Compound; Space group; experimental value; Method; Calculated bandgap [eV]
tetragonal Sc₃In₂Ga; P4/mmm; -; HSE06 hybrid DFT; 0.0
monoclinic LaAuTe₂; C2/m; -; HSE06 hybrid DFT; 1.2
tetragonal Zr₂AlSb₃; P-4m2; -; optB88-vdW; 0.0
SiC; Imm2; SiC (phase not stated): band gap 2.9 eV; PBE0; 1.9